[MACE-MPA-0 (machine-learned potential)] ordered PbSe0.2Te0.8 in R-3m, No. 166, -4.5% uniaxial strain along [11-20]: V/N = 33.7 Å³ per atom
[MACE-MPA-0 (machine-learned potential)] TiIrO4 in Cmmm: V/N = 11.1 Å³ per atom
[PBE] Fe6GaAs in P-6m2, No. 187, spins alternating (0001) planes: V/N = 11.9 Å³ per atom
[PBE] Er2Fe17C3 in R-3m, No. 166: V/N = 12.1 Å³ per atom
[PBEsol] Ga6NP2As3 in P3m1, No. 156: V/N = 19.9 Å³ per atom
[PBEsol] PdCdSi in Fmmm, No. 69, at 4.5 GPa: V/N = 16.1 Å³ per atom
[EAM (force field)] W3Al in Immm, +1.2% uniaxial strain along [001]: V/N = 16.6 Å³ per atom
[PBEsol] TaNbCN in P3m1, No. 156, -0.75% uniaxial strain along [0001]: V/N = 13.3 Å³ per atom